tetragonal CuAl<sub>2</sub> [I4/mcm], I<sub>i</sub> migration, on the way I takes a site of Al and pushes that atom out, at the highest saddle for diffusion along [001], I next to 7 Al and 4 Cu, host Al displaced off the lattice sites
functional: r2SCAN meta-GGA
closest I-Al contact: 2.68 Å
closest I-Cu contact: 2.71 Å
off-center displacement of I from the vacancy at the nearest ideal Al site: 1.03 Å